{"compound": "amorphous Si3N4 with 4.3 F and 4.3 NH per nm²", "system": "band of the N-H stretch of NH bonded to two Si (3 modes per cell), 1.2 nm² supercell", "method": "DFT (PBEsol)", "remark": "not checked against measurements; one small patch, and a learned potential made the glass; rough, from few k-points", "in-plane infrared intensity Ix + Iy per cell [km/mol]": 82}
{"compound": "OH-terminated amorphous SiO2 (4.1 OH nm⁻²)", "system": "band of the rock of CH3 bonded to Si (mixed with the antisymmetric Si-C stretch of CH3 bonded to Si; the 3rd highest in wavenumber of 3 such; one mode per cell) at the reacting site after the step O-H* + SiMe3Cl → O-SiMe2Cl* + CH4, 1.5 nm² supercell", "method": "DFT (PBEsol)", "remark": "not checked against measurements; one small patch, and a learned potential made the glass; the product may have lower forms", "per-cell infrared absorption intensity for light polarized normal to the surface [km/mol]": 2.8}
{"compound": "otherwise H-terminated Si(001)-2×1", "system": "band of the twist of GeH2 bonded to two Si (mixed with the wag of GeH2 bonded to two Si; one mode per cell) at the reacting site before the step Cl* + H* → HCl(g) (with both atoms from the first of two neighbouring top atoms that aren't dimerised (SiH-Cl and GeH-H); each site atom also has an outer H), 2.4 nm² supercell", "method": "r²SCAN+rVV10", "remark": "not checked against measurements; this method's intensities are noisy on Si and Ge, and weak ones by twofold or more", "per-cell infrared absorption intensity for light polarized normal to the surface [km/mol]": 0.0}
{"compound": "hydroxylated (-111) face of monoclinic-phase HfO2 with singly coordinated OH at 2.3 nm⁻² and bridging OH at 2.3 nm⁻²", "system": "band of the antisymmetric Hf-O stretch of O bonded to three Hf (mixed with the skeletal bend at Hf bonded to Cl and six O; one mode per cell) at the reacting site before the step O-HfCl3* + H2O → O-HfCl2(OH)* + HCl (earlier: HfCl4 binds at O-H and loses Cl as HCl), 1.3 nm² supercell", "method": "DFT (PBEsol)", "remark": "not checked against measurements", "per-cell infrared absorption intensity for light polarized normal to the surface [km/mol]": 79}
{"compound": "Ge(100)-(2×1), with one OH and one H on each dimer, and every OH on the same side of the row", "system": "band of the antisymmetric Mo-O stretch of O bonded to Mo (mixed with the bend of OH bonded to Ge; one mode per cell) at the reacting site after the step O-H* + MoO2Cl2 → O-MoO2Cl* + HCl, 1.3 nm² cell", "method": "DFT (PBEsol)", "remark": "not checked against measurements; the product may have lower forms; rough, from few k-points", "in-plane infrared intensity Ix + Iy per cell [km/mol]": 170}
{"compound": "fluorinated monoclinic ZrO2(-111), with 18.0 F per nm²", "system": "band of the Zr-F stretch of F bonded to two Zr (mixed with the antisymmetric Zr-F stretch of F bonded to three Zr; skeletal bend at Zr bonded to five F and three O; 6 modes per cell), 1.3 nm² supercell", "method": "r²SCAN+rVV10", "remark": "not checked against measurements; less sure, as it couples to atoms that were held", "per-cell infrared absorption intensity for light polarized normal to the surface [km/mol]": 63}
{"compound": "hydroxylated bixbyite In2O3(111), with 3.4 bridging OH per nm²", "system": "band of the O-H stretch of OH bonded to three In (3 modes per cell), 1.8 nm² cell", "method": "r²SCAN+rVV10", "remark": "not checked against measurements", "per-cell infrared absorption intensity for light polarized normal to the surface [km/mol]": 47}